Task: estimate the DFT-r2SCAN result for orthorhombic ScIrB4 (Pbam, no. 55).
Answer: average Bader volume of Sc 9.5 Å^3, average Bader volume of Ir 15.8 Å^3 and average Bader volume of B 8.0 Å^3

Task: estimate the r²SCAN+rVV10 result for tetragonal BaPa2Se5 (I4/mcm, no. 140).
Answer: average Bader volume of Ba 26.2 Å^3, average Bader volume of Pa 20.1 Å^3 and average Bader volume of Se 29.7 Å^3